DFT results

According to r2SCAN, LuTa3B8 in P6/mmm has a density of 11.80 g/cm³, a cohesive energy of 7.25 eV/atom and a states at Fermi level of 0.23 per eV per atom.

At the r2SCAN level, BaMo$_{2}$P$_{2}$ in I4/mmm shows a density of 6.20 g/cm³, an energy above competing phases of 20 meV/atom, a cohesive energy of 4.79 eV/atom and a states at Fermi level of 0.50 per eV per atom.

At the r²SCAN+rVV10 level, TlIn(CN$_{2}$)$_{2}$ in I-42d shows a density of 4.90 g/cm³, an energy above competing phases of 109 meV/atom and a cohesive energy of 4.90 eV/atom.

At the PBE level, Ni3PdS4 in P42/m shows a density of 5.54 g/cm³, an energy above competing phases of 89 meV/atom, a cohesive energy of 4.07 eV/atom and a states at Fermi level of 0.19 per eV per atom.

According to r2SCAN, TlLu(SeO$_{4}$)$_{2}$ in P-3m1 has a density of 5.11 g/cm³ and a cohesive energy of 4.32 eV/atom.

At the r²SCAN+rVV10 level, Cs2PbBrF6 in C2/m shows a density of 4.82 g/cm³ and a cohesive energy of 3.54 eV/atom.

At the r²SCAN+rVV10 level, Cd(OH)$_{2}$·4H$_{2}$O in C2 shows a density of 2.66 g/cm³, an energy above competing phases of 33 meV/atom and a cohesive energy of 3.53 eV/atom.

According to r²SCAN+rVV10, Ga2SeS2 in R3m has a density of 4.43 g/cm³, an energy above competing phases of 67 meV/atom and a cohesive energy of 3.69 eV/atom.

According to r2SCAN, BaYFe$_{2}$O$_{5}$ in Pmma has a density of 6.04 g/cm³, an energy above competing phases of 35 meV/atom and a cohesive energy of 5.85 eV/atom.

At the r²SCAN+rVV10 level, TlGa4AsP4 in P1 shows a density of 5.21 g/cm³, an energy above competing phases of 60 meV/atom and a cohesive energy of 3.53 eV/atom.

According to r²SCAN+rVV10, UNTe in P4/nmm has a density of 10.31 g/cm³, an energy above competing phases of -61 meV/atom, a cohesive energy of 5.89 eV/atom and a states at Fermi level of 0.46 per eV per atom. In experiments on UNTe (P4/nmm), the density is 10.24 g/cm³ (PbFCl type, measured directly, not X-ray density, direct density measurement).

According to PBE, Nb$_{2}$Ir$_{2}$BeGa$_{2}$ in P-4m2 has a density of 10.70 g/cm³, an energy above competing phases of 36 meV/atom and a cohesive energy of 5.81 eV/atom.

According to r2SCAN, ThVO$_{4}$ in I4$_{1}$/amd has a density of 6.57 g/cm³, an energy above competing phases of 48 meV/atom and a cohesive energy of 7.03 eV/atom.

According to r²SCAN+D4, hexagonal LiIO$_{3}$ has a density of 4.63 g/cm³ and an energy above competing phases of -63 meV/atom. Experimentally, LiIO3 (P63) has a density of 4.502 g/cm³ (305 K).

At the r2SCAN level, LuMn$_{5}$Bi$_{6}$ in P-31m shows a density of 9.17 g/cm³, an energy above competing phases of 61 meV/atom, a cohesive energy of 2.98 eV/atom and a states at Fermi level of 0.26 per eV per atom.

According to r2SCAN, Rb$_{2}$PH$_{2}$ in Cm has a density of 2.51 g/cm³ and a cohesive energy of 2.26 eV/atom.

At the r2SCAN level, NaCrTe in P4/nmm shows a density of 4.56 g/cm³, an energy above competing phases of 123 meV/atom and a cohesive energy of 2.87 eV/atom.

According to r2SCAN, Mg5Tl in Cm has a density of 3.87 g/cm³, an energy above competing phases of 34 meV/atom, a cohesive energy of 1.77 eV/atom and a states at Fermi level of 0.35 per eV per atom.

According to r2SCAN, KCdTl in Imma has a density of 6.29 g/cm³, an energy above competing phases of 58 meV/atom, a cohesive energy of 1.44 eV/atom and a states at Fermi level of 0.47 per eV per atom.

According to PBE, BaSn(BO3)2 in R-3 has a density of 4.66 g/cm³, an energy above competing phases of -12 meV/atom and a cohesive energy of 6.02 eV/atom.

According to r2SCAN, KMo3Se3 in P63/m has a density of 5.70 g/cm³, an energy above competing phases of -113 meV/atom and a cohesive energy of 4.46 eV/atom.

At the PBE level, RbCuO in I4/mmm shows a density of 4.00 g/cm³, an energy above competing phases of -54 meV/atom and a cohesive energy of 3.42 eV/atom.

According to r2SCAN, Nb$_{6}$SiB in Amm2 has a density of 7.69 g/cm³, an energy above competing phases of 136 meV/atom, a cohesive energy of 6.53 eV/atom and a states at Fermi level of 0.65 per eV per atom.

According to r²SCAN+rVV10, AuTlP in C2/m has a density of 10.32 g/cm³, an energy above competing phases of 75 meV/atom, a cohesive energy of 3.31 eV/atom and a states at Fermi level of 0.13 per eV per atom.

According to r²SCAN+rVV10, HgSeS$_{2}$ in P-42$_{1}$m has a density of 4.86 g/cm³, an energy above competing phases of 170 meV/atom and a cohesive energy of 2.33 eV/atom.

According to r2SCAN, Hf$_{3}$Ni$_{2}$PtAl$_{3}$ in P-62m has a density of 10.63 g/cm³, an energy above competing phases of 5 meV/atom, a cohesive energy of 5.80 eV/atom and a states at Fermi level of 0.28 per eV per atom.

At the r²SCAN+rVV10 level, Ni5Be3Bi2 in P4/nmm shows a density of 8.95 g/cm³, an energy above competing phases of 48 meV/atom, a cohesive energy of 4.36 eV/atom and a states at Fermi level of 0.31 per eV per atom.

According to r²SCAN+U, Mn$_{7}$O$_{4}$F$_{6}$ in I-4m2 has a density of 4.45 g/cm³ and an energy above competing phases of 58 meV/atom.

According to r2SCAN, Li2Cr3O6 in C2/m has a density of 4.25 g/cm³, an energy above competing phases of 43 meV/atom, a cohesive energy of 5.11 eV/atom and a states at Fermi level of 0.16 per eV per atom.

According to r²SCAN+U, CsFeO$_{2}$ in I-4 has a density of 4.82 g/cm³ and an energy above competing phases of 153 meV/atom.

According to r²SCAN+rVV10, Hf$_{2}$Br$_{3}$Cl$_{3}$ in Pmmn has a density of 5.17 g/cm³, an energy above competing phases of 31 meV/atom and a cohesive energy of 4.47 eV/atom.

According to r2SCAN, Ca$_{5}$Pt$_{3}$Au$_{2}$ in Cmcm has a density of 8.25 g/cm³, an energy above competing phases of 8 meV/atom, a cohesive energy of 4.36 eV/atom and a states at Fermi level of 0.29 per eV per atom.